{"formula": "orthorhombic SnHfGeSiO8", "sg": "#44", "xc": "MACE-MPA-0 (machine-learned potential)", "energy of mixing from SnGe2SiO8 and SnHf2SiO8 in the Imm2 structure [meV/atom]": 10.33}